Computed values

* CuAs2O6 (C2/c), (110) surface, ending in O (out of AsO) over As (out of AsO) and 2 O, from the bulk band edges: HSE06 ionization energy 9.9 eV
* ZnAl2Se2S2 (001) (C2), terminated by a half-occupied layer of AlSe2 over ZnAlS2, from the bulk band edges: HSE06 ionization energy 7.3 eV
* Ag3CuIn4Te8 (001) (P-4), terminated by a half-occupied layer of Te over AgIn, 2 Te and CuIn, from the bulk band edges: HSE06 ionization energy 4.8 eV
* SrAgSeF (101) (P4/nmm), terminated by Sr over AgF, from the bulk band edges: HSE06 ionization energy 3.8 eV
* Zn2Sn2AsP3 (110) (C2), terminated by a half-occupied layer of Zn over P, from the bulk band edges: HSE06 ionization energy 5.3 eV
* LaCuTeS (011) (P2_1/c), terminated by Te over La, from the bulk band edges: HSE06 ionization energy 4.3 eV
* ruarsite (RuAsS) (P21/c), (100) surface, ending in S over Ru, from the bulk band edges: HSE06 ionization energy 6.6 eV
* Ba2Sc2O5 (010) (Pbam), terminated by O over BaSc, from the bulk band edges: HSE06 ionization energy 4.5 eV
* CsAuF6 (R-3), (11-20) surface, ending in F over F and F, from the bulk band edges: r2SCAN ionization energy 9.3 eV
* TiS3 (P21/m), (10-1) surface, ending in half a plane of S over Ti, half a plane of S and S, from the bulk band edges: r²SCAN+rVV10 ionization energy 5.4 eV
* Ba4Hf3S10 (100) (I4/mmm), terminated by Ba4Hf3S10 over Ba4Hf3S10, from the bulk band edges: HSE06 ionization energy 5.3 eV
* SnV4S8 (110) (F-43m), terminated by S (out of VS) over a half-occupied layer of S, V (out of VS), SnV2S4, VS, 2 S, VS and SnV2S4, from the bulk band edges: HSE06 ionization energy 6.0 eV
* Sr2MnSb2 (010) (Pnma), terminated by Sr2MnSb2 over SrSb, from the bulk band edges: r²SCAN+rVV10 ionization energy 4.1 eV
* CaC2 (I4/mmm), (310) surface, ending in half a plane of CaC2 over CaC2, from the bulk band edges: r2SCAN ionization energy 5.4 eV
* CsTiF4 (P4/nmm), (100) surface, ending in CsF over F, from the bulk band edges: HSE06 ionization energy 3.6 eV
* MnV4Se8 (110) (F-43m), terminated by Se (out of VSe) over a half-occupied layer of Se, V (out of VSe) and MnV2Se4, from the bulk band edges: HSE06 ionization energy 5.8 eV
* orthorhombic yttrium tungstate (011), terminated by O (out of 3 O) over O, WO, O, O, O, 2 O (out of 3 O) and O, from the bulk band edges: HSE06 ionization energy 9.5 eV
* beta-bismuth niobate (011), terminated by O over O, O and Nb, from the bulk band edges: r2SCAN ionization energy 7.9 eV
* double perovskite Ca2AlTaO6 (010), terminated by a half-occupied layer of O over a half-occupied layer of O, Ca, O, AlTa, O, Ca and 2 O, from the bulk band edges: HSE06 ionization energy 8.6 eV
* Zn4B6O13 (110) (I-43m), terminated by a half-occupied layer of Zn over 3 O, from the bulk band edges: HSE06 ionization energy 8.7 eV
* Te4O9 (0001) (R-3), terminated by 3 O over 3 Te, 3 O and 3 O, from the bulk band edges: HSE06 ionization energy 7.4 eV
* AuIn5Te8 (001) (C2), terminated by Te over AuIn, from the bulk band edges: r²SCAN+rVV10 ionization energy 5.3 eV
* calcium ferrite-type CaAl2O4 (101), terminated by O (out of AlO) over a half-occupied layer of O, Al (out of AlO) and Ca, from the bulk band edges: r2SCAN ionization energy 7.8 eV
* Y2MnCrO6 (111) (P2_1/c), terminated by O over 3 O, from the bulk band edges: HSE06 ionization energy 6.3 eV